In2Al2N3Sb (Pm), neutral In-on-Al antisite (site 4 of 4), 32-atom cell, from the pure elements by r2SCAN+SOC (remark: doubtful: it includes the strain energy of another functional's geometry) → formation energy 2.4 eV
Sr2Au3Al6 (P-62m) by PBEsol → formation energy -0.5 eV per atom